crystal & symmetry & system & functional & remark & result & observed \\
\hline
Ta10Nb3 & P-1 & - & DFT-r2SCAN & - & lattice constant a 5.480 Å; lattice constant b 5.495 Å; lattice constant c 8.085 Å; density 14.75 g/cm³; mean distance to the nearest neighbour 2.841 Å; shortest distance from Nb to its first shell of neighbours 2.820 Å & - \\
Ta2TiSiC4 & P3m1 & -2% biaxial strain in the (10-10) plane & MACE-MPA-0 (machine-learned potential) & - & volume 13 Å³ per atom & - \\
Pt2B & P4/mmm & - & DFT-HSE06 & - & formation energy -0.2 eV per atom & - \\
LuTeSe2O & P4/nmm & - & MACE-MPA-0 (machine-learned potential) & - & elastic constant C44 8.20 GPa; Poisson's ratio (Hill average) 0.315; longitudinal speed of sound in a polycrystal 3.104 km/s; transverse speed of sound in a polycrystal 1.614 km/s; elastic Debye temperature 189.3 K & - \\
Mg6MnAs2 & P-62m & P-62m order with 42% unlike pairs & DFT-HSE06 & not the ground state; doubtful: it includes the strain energy of another functional's geometry & energy relative to the P-62m order with 50% unlike pairs 18.07 meV/atom & - \\
V2PdSi2 & P4/mbm & -2.25% biaxial strain in the (001) plane & DFT-r2SCAN & - & lattice constant a 6.116 Å; lattice constant c 3.504 Å; density 6.701 g/cm³; mean distance to the nearest neighbour 2.378 Å; shortest distance from Pd to its first shell of neighbours 2.391 Å; longest distance from Pd to its first shell of neighbours 2.391 Å & - \\
Ti2MnIn & P4/mmm & at 2 GPa & DFT (LDA) & - & density of states within about 0.2 eV of the Fermi level 0.466 states/eV per atom; mean Fermi velocity 2.581 10⁵ m/s & - \\
MgTaPd6 & P4/mmm & - & SevenNet-0 (machine-learned potential) & - & lowest optical phonon at the zone centre (negative if imaginary) 69.44 cm⁻¹ & - \\
ordered Cd0.625Hg0.375S & P3m1 & -1.6% biaxial strain in the (11-20) plane & DFT-PBEsol & - & computed band gap 0.2 eV & - \\
NaBe4As3 & R-3m & - & SCAN+rVV10 & - & hole mass (harmonic mean over directions) 0.328 m_e & - \\
L12 Fe3Ga & Pm-3m & - & AM05+SOC & - & density of states within about 0.2 eV of the Fermi level 0.504 states/eV per atom; largest spin moment on one atom 2.353 μB; largest orbital moment on one atom, in size 0.066 μB & Fe3Ga (Fm-3m): ordered moment = 2.18 μB (for Fe, 298 K, site D) \\
SnY4S7 & P-3m1 & at 1 GPa & optPBE-vdW & - & computed smallest direct gap 1.633 eV & - \\